First-principles data

When ordered W0.75Mo0.25Se0.5Te1.5 (P3m1, trigonal) is calculated with HSE06, the calculated band gap is 0.59 eV.

We ran optB88-vdW on CdZn2S3 (P63mc, hexagonal) and found that its calculated band gap is 1.44 eV.

We ran MS-PBEl on Cu2CdSnS2Se2 (Fmm2) (remark: doubtful: the gap is so narrow that the bands may be crossed or inverted) and found that its calculated band gap is 0.13 eV.

When scheelite CaWO4 (uniaxial strain ε = +1.5% along [001]) is calculated with DD-RSH-CAM, the calculated band gap is 7.53 eV.